Calculated properties

- Sc$_6$ZnBi$_2$ [No. 189], neutral H at an interstitial site (H$_\text{i}$), 27-atom supercell: DFT-LDA density of states within about 0.4 eV of the Fermi level 1.288 states/eV per atom
- HfRh$_4$Zn$_2$Al [No. 123]: r2SCAN+D3(BJ) density of states within about 0.4 eV of the Fermi level 0.230 states/eV per atom